DFT results

## an O vacancy with added S near the interface of amorphous SiO2 on amorphous InGaZnO4 (model 2), 6.6 Å into the amorphous InGaZnO4 from interface 1
r2SCAN results
remark: one site in one model; a nearby site is lower; a lower state of another sort isn't counted; a lower structure may be missing; not checked against measurements
E_b(S) at constant q = +2 (vs. free S atom, E_b > 0 means bound): 3.67 eV
energy released on binding a free S atom, with the Fermi level at the valence-band maximum of amorphous InGaZnO4: 3.67 eV
energy gain on capture of a free S atom (positive if bound), Fermi level at the centre of the a-InGaZnO4 gap: 4.06 eV